Calculated properties

Compound & System & Theory & Remark & Result \\
\hline
amorphous HfO2 with 6.7 OH per nm², carrying the product of O-H* + Ru(PhEt)(Et-chd) → O-Ru(PhEt)(Et-chd·H)* & reaction Ru(PhEt)(Et-chd·H)* + H2 → RuH(PhEt)* + Et-chd·H2, 1.19 nm² cell & r2SCAN+rVV10 & not checked against measurements; one patch of a glass that a learned potential made; the precursor's own reaction is doubtful & reaction energy from the separated reactants to the adsorbed products 0.70 eV; E(separated products) − E(separated reactants) 0.94 eV; reaction energy for desorption of the gaseous product 0.25 eV \\
clean TiN(100) surface & reaction SiMe2(C2H4CF3)(NMe2) → C7H15F3NSi* + H* (by C-H scission, with the H going to the surface's N; SiMe2(C2H4CF3)(NMe2) = (dimethylamino)dimethyl(3,3,3-trifluoropropyl)silane), A = 1.16 nm² per cell & r2SCAN+rVV10 & this method missed its lab check on barriers; crowded by its periodic images & energy barrier with respect to the adsorbed state 1.05 eV; ΔE$_{TS}$ (vs. separated reactants) -0.36 eV \\
clean Ru(0001) & reaction [C5H7O2]* + HfCp2Me2 → Me* + [C5H7O2]Hf(C5H5)2Me* (HfCp2Me2 = bis(cyclopentadienyl)dimethylhafnium) at a full inhibitor layer of acetylacetone (enol) (bound by Hacac → C5H7O2* + ½ H2; 2.5 per nm²), less one molecule per cell,, lateral cell area 1.57 nm², under 10 Pa of gas & transition-state theory on optB88-vdW//r2SCAN+rVV10 & not checked against measurements; from a constrained structure, not a true saddle; with estimated vibrations & base-10 logarithm of the unimolecular rate constant from the adsorbed state in s⁻¹ at 250 °C 5.5 \\
low-cristobalite SiO$_2$(101) carrying 4.9 surface-bound OCH$_3$ species per nm² & MoOCl4 adsorbed, lateral cell area 1.63 nm², under 10 Pa of gas & transition-state theory on HSE06-D3(BJ)//r2SCAN+rVV10 & not checked against measurements & log10(θ) at adsorption-desorption equilibrium for the intact molecule, 250 °C, reactions ignored -7.0 \\
bare Cu(111) & HfI4 adsorbed on a full inhibitor layer of butylphosphonic acid (bound by BuPO3H2 → PC4H10O3* + ½ H2; 5.4 per nm²), less one molecule per cell,, 1.48 nm² cell & optB88-vdW//r2SCAN+rVV10 & not checked against measurements; the reference layer relaxed to a lower form & non-dissociative adsorption energy (negative if bound) -0.53 eV \\
clean W(110) & H2O adsorbed on a full inhibitor layer of butyl(dimethylamino)dimethylsilane (bound by SiMe2(nBu)(NMe2) → SiC8H20N* + ½ H2; 2.0 per nm²), lateral cell area 1.48 nm², under 10 Pa of gas & transition-state theory on r2SCAN+rVV10 & this method missed its lab check on layers' densities and losses & log10(θ) at adsorption-desorption equilibrium for the intact molecule, 250 °C, reactions ignored -9.1 \\